DFT results

At the r2SCAN+rVV10 level, a Hf atom (bonded to H and 4 Cl) of intact adsorbed HfCl4 on β-Si3N4(0001) with 6.0 Si-H and 6.0 NH per nm² (coverage = 0.67/nm2) shows a Hf-H bond distance of 2.27 Å, a length of the shortest hafnium–chlorine bond of 2.31 Å, a longest Hf-Cl bond distance of 2.35 Å and a vertical position with respect to the top non-H surface atom prior to adsorption of 3.3 Å.
At the r2SCAN meta-GGA level, amorphous gallium zinc oxide (1:5 Ga:Zn) with one O replaced by N (at the oxygen site with four zinc nearest neighbours at 1.85, 1.94, 2.02 and 2.44 Å prior to defect formation) (remark: a learned potential made the glass; not checked against measurements, and a related check on crystals missed; one site in one model; includes a lasting rearrangement of the glass) shows a trap level E$_t$ − E$_v$ (-/+) of 0.75 eV.
At the HSE06 ΔSCF on r2SCAN geometries level, a Ga atom (with a share of the trapped electrons; neighbours O at 1.87, 1.91 and 1.91 Å; nearest metal Ga at 2.52 Å; 2.47 Å from the defect) at interstitial H (charge -1; as a hydroxyl; nearest metals Zn at 2.3 Å, Ga at 2.5 Å, Ga at 3.1 Å, Zn at 3.4 Å and Ga at 3.4 Å) in amorphous gallium zinc oxide with an atomic Ga:Zn ratio of 2:1 (remark: not checked against measurements; a learned potential made the glass; metals trap two of the electrons; without the cell's charged background, about 0.2 eV higher per unit of positive charge) shows a Ga 2p binding energy relative to the average for gallium in the defect-free film of -0.69 eV.
According to HSE06 hybrid DFT, an N vacancy near the interface of Si3N4 on the polar faces of Al0.25Ga0.75N (5.9 Å into the Al0.25Ga0.75N from interface 2, the N face, (000-1), of Al0.25Ga0.75N against Si3N4, at a site bonded to 2 Al + 2 Ga) (remark: one site in one model) has a net spin polarization N↑ − N↓ in charge state +1 of 0.00 μB and a closest Ga–Ga distance across the vacancy at charge +1 of 3.04 Å.
According to RPBE//rev-vdW-DF2, the elementary step RuCl(CO)$_3$* → RuCl(CO)$_2$* + CO* on RuAl(110) with mixed Al/Ru termination (remark: this method puts whole depositions too far uphill) has a ΔE$_{rxn}$ (species adsorbed separately) of -0.49 eV.
According to RPBE//rev-vdW-DF2, the reaction Ru(EtCp)(dmpd)* → Ru(cyclo[C(CH2CH3)CCHCHCH])(dmpd)* + H* on Ru(10-15) precovered with 5.9 O per nm² (1.69 nm² cell, dmpd: 2,4-dimethylpentadienyl) (remark: the layer rearranges into a higher form than its reference, and a lower one may exist; the search may have missed a lower arrangement of the layer) has a forward barrier E$_a$,fwd, referenced to the adsorbed reactant of 1.22 eV and a transition-state energy relative to the gas-phase reactant of 0.86 eV.
At the r2SCAN on r2SCAN+rVV10 geometries level, reacted SiMe3(NEt2) (turned into C7H20NSi (with H from the slab, with no bond to the surface)) on OH-terminated anatase TiO$_2$(001) (4.7 terminal OH nm⁻²) (coverage = 0.78/nm2) (remark: the real surface's full reconstruction is left out; other products may be lower) shows a vacuum-level shift upon adsorption (vs. the adsorbate-free surface) of -1.72 eV.
According to PBEsol on HSE06 geometries, a pair made of B at the C position and vanadium at the Si position in 4H-carborundum [P6$_3$mc, #186] (4H polytype, charge -1, spin 1/2, on the quasi-cubic site of C and the quasi-cubic site of Si, about Cs symmetry, nucleus: C with 3 Si at 1.85 to 1.87 Å and 1 V at 1.97 Å, 1.97 Å from the atom with the most spin) (remark: a mean over unlike nuclei or directions; sensitive to the k-mesh) has an isotropic ¹³C hyperfine coupling constant of -14.1 MHz, a b(¹³C) (where A∥ = a + 2b) of -0.74 MHz and a site spin magnetisation (Voronoi-cell integration) of 0.003 electrons.
At the r2SCAN molecular dynamics level, the recoil ejection of GeO from the surface of O/Ge(100) at a coverage of 6.3 nm⁻² (substrate initially bare with p(2×2) buckled dimers) (kick along the outward normal to the group GeO as a whole with ligands that it shared with its neighbours, which has 1 Ge-O and 1 O-Ge bonds to the surface and whose Ge is outermost, 1.28 nm² cell at 0 K) (remark: this method missed its lab check on differences between elements' cohesive energies; the threshold for a recoil of one of its atoms alone could be quite different) shows a threshold energy for recoil ejection of 6.84 eV and a ratio of the threshold recoil energy T$_{th}$ to the fixed-atom removal energy E$_{rem}$ of 1.19.
At the DFT (PBEsol) level, randomly placed B atoms on N sites in TiN [Fm-3m] (12.0 per 100 lattice sites, or 24% of the N sites) shows a calculated density of 5.23 g cm⁻³ and a volume change relative to the perfect crystal with the same number of lattice sites (uncertainty at least 0.5 percentage points) of 4.0 %.
At the HISS level, the C-vacancy pair (CSi–VO) in alpha-quartz silicon dioxide [P3$_2$21, #154] (spin state with total moment 0 μB for defect charge -2 and 1 μB for defect charge -3, metastable form of the defect at charge -2) (remark: it has rearranged away from the named sites; an unsure charge correction; one vibration describes it poorly; from an extrapolated curve; such values missed their lab check) shows a dimensionless Huang–Rhys coupling constant S for the defect relaxing in charge state -3 from its charge -2 geometry of 210.
According to PBEsol + harmonic transition-state theory on rescaled RPBE geometries and vibrations, diffusion of interstitial B in Ni (nickel) [Fm-3m, #225] (ferromagnetic phase) (remark: the same calculation in RPBE missed its lab check on diffusivities) has a log10 diffusivity (m²/s, T = 100 °C) of -25.9, a log10 diffusivity (m²/s, T = 400 °C) of -16.9, a log10 diffusivity (m²/s, T = 800 °C) of -12.7, a diffusion activation energy Q (from the slope of the Arrhenius plot at 400 °C) of 1.50 eV and a common logarithm of the diffusion frequency factor D₀ in m²/s at 400 °C of -5.6.
At the r2SCAN+rVV10 level, an unsupported w-ZnO(0001) film (P6_3mc, 6 cation layers) (2×2 lateral cell of 36 Å², positive face decorated with NH$_2$⁻ and negative face with H⁺, 4 per face per cell) (remark: not checked against measurements) shows a relative polar displacement (film center/bulk, along P$_{bulk}$) of 103 %, a size of the in-plane polar shift between the cation and anion sublattices in the middle of the film of 0.002 Å and an out-of-plane cation displacement relative to the anions at the slab centre (towards the positive face) of 0.645 Å.
At the r2SCAN+rVV10//rev-vdW-DF2 level, the reaction MoOCl4(g) + Si3H8(g) → MoSi2(s) + SiCl4(g) + 3 H2(g) + H2O(g) (remark: this method missed its lab check, putting depositions too far uphill) shows a ZPE-uncorrected reaction energy (electronic energies only) of -4.66 eV, a ΔG at 200 °C with each gas at 1 bar of -5.92 eV, a ΔG at 300 °C with each gas at 1 bar of -6.19 eV and a ΔG at 400 °C with each gas at 1 bar of -6.45 eV.
According to r2SCAN meta-GGA, a Zn atom (bonded to 4 O; 2.82 Å from the defect) at an O vacancy (charge +2; the missing O was bonded to 4 Zn; nearest metals Zn at 2.4 Å, Zn at 2.8 Å, Zn at 3.0 Å, Zn at 3.1 Å and Ga at 3.6 Å) in amorphous mixed oxide of indium, gallium and zinc in the atomic proportions 1:3:6 (remark: not checked against measurements; a learned potential made the glass; includes a lasting rearrangement of the glass; without the cell's charged background, about 0.2 eV higher per unit of positive charge; with the core hole its sign may differ) has a Zn 1s binding energy shift in the initial-state approximation, relative to the Zn mean in the pristine film of 0.58 eV and an initial-state chemical shift of the Zn 1s XPS binding energy from the same atom's defect-free value of 0.33 eV.
According to PBEsol ΔSCF on r2SCAN+rVV10 geometries, a surface Pd atom (bonded to 9 Pd, and to C and Al of the adsorbate; 0.2 Å above the adsorbate-free surface's top heavy atom) beside the adsorbed product of the step AlMe3 → AlMe2* + Me* on clean Pd(111) (coverage = 0.95/nm2) (remark: its lab check passed, but had no case like this; the product may have lower forms) has a binding energy of the Pd 3d5/2 photoemission line (zero at the Fermi level, calibrated using one measured line) of 335.87 eV and a ΔBE(Pd 3d5/2) vs. the substrate peak of 0.78 eV.
According to r2SCAN meta-GGA, an N dangling bond (backed by two Si) with added H near the interface of Si3N4 on the polar faces of GaN (4.6 Å into the amorphous Si3N4 from interface 2, the N face, (000-1), of GaN against Si3N4) (remark: one site in one model; a lower structure may be missing; not checked against measurements) has a binding energy relative to an isolated H atom with the Fermi level at midgap of GaN (positive = bound) of 4.28 eV and an energy cost of removing the bound H as a free atom with E$_F$ at the conduction band edge of GaN of 3.10 eV.
At the r2SCAN+rVV10 level, the ligand transfer F* + TiCl4 → Cl* + TiFCl3, which hands Cl to a top Al atom (originally bonded to 2 O and 2 F) on fluorinated (0001)-oriented alpha-phase Al$_2$O$_3$, fluorine areal density 10.2×10¹⁴ cm⁻² (1.37 nm² slab cell) (remark: not checked against measurements; the starting site has a lower form) shows a ΔE$_{min}$ of the bound states found relative to the separated reactants of -1.16 eV and a ΔE from the most strongly bound state found to the isolated products of 1.15 eV.
According to TASK on r2SCAN geometries, cubic SrTiO3 (Pm-3m) with Ce on 6.25% of the Sr sites (1.0×10²¹ cm⁻³) (periodic array of neutral dopants, at the undoped r2SCAN lattice, no spin-orbit coupling) (remark: not checked against measurements; forms that distort the whole host were lower) has an electron–dopant scattering potential (rms matrix element × cell volume) for states 0.80 Å⁻¹ apart and 0.09 eV from the band edge of 12 eV Å³.
According to HSE06 on r2SCAN geometries, an O atom (bonded to 4 In at 2.19 Å) in amorphous In$_2$O$_3$ (a-In$_2$O$_3$) (quenched structure 7, no defects) (remark: such values missed their lab check; a learned potential made the glass) has a ¹⁷O NMR quadrupolar coupling parameter C_Q of 2.36 MHz.
At the harmonic transition-state theory on rev-vdW-DF2 level, AlH$_2$(acac)* → AlH$_2$* + acac* on Pt(111) (acac: acetylacetonate) (remark: this method missed its lab check on barriers; the path may rise further; only an estimate, as no saddle converged; further bonds break past the saddle) shows a base-10 logarithm of the forward reaction rate constant in s⁻¹ at 200 °C of 11.7, a base-10 logarithm of the forward reaction rate constant in s⁻¹ at 300 °C of 11.8, a base-10 logarithm of the forward reaction rate constant in s⁻¹ at 400 °C of 11.9 and a reactive sticking coefficient at 300 °C (log10) of -4.2.
At the r2SCAN meta-GGA level, polar orthorhombic (Pca21) HfO2 with Gd on 12.5% of the cation sites and compensating vacancies on 3.12% of the O sites ((111) film at -2% biaxial strain, one quasi-random Hf28Gd4O62 cell, uniform polarization reversal with oxygen crossing the cation planes, through Pbcm) (remark: not checked against measurements) shows a polarisation switching barrier of 188.4 meV per formula unit, a total energy change on polarization reversal with the dopant configuration frozen of 29.1 meV per formula unit and a half the switched polarization along c of 72.2 μC cm⁻².
According to r2SCAN meta-GGA, Rh$_2$Si [Pnma, #62] (Co$_2$Si-type phase, lattice parameters b < a < c, shear deformation in the (010)[100] system with relaxation of the other stresses) (remark: not checked against measurements) has a critical engineering shear strain at the stress peak of 14 %.
At the HSE06 hybrid DFT level, the Li-Li pair (LiBe–LiBe) in alpha-beryllia (most stable geometry for each charge state) (remark: not checked against measurements) shows a ΔE^f (q = 0, hydrostatic, ΔV/V$_0$ = -1.5%) of 244 meV, a ΔE^f (q = 0, hydrostatic, ΔV/V$_0$ = +1.5%) of -248 meV, an E$_{form}$(ε$_{biax}$ = -2%) − E$_{form}$(ε$_{biax}$ = 0), (001) plane, q = 0 of 373 meV, an E$_{form}$(ε$_{biax}$ = +2%) − E$_{form}$(ε$_{biax}$ = 0), (001) plane, q = 0 of -472 meV, a change in defect formation energy at -1% strain under uniaxial stress along [100] for charge state 0, most favorable orientation of -40 meV and a change in defect formation energy at +1% strain under uniaxial stress along [100] for charge state 0, most favorable orientation of -161 meV.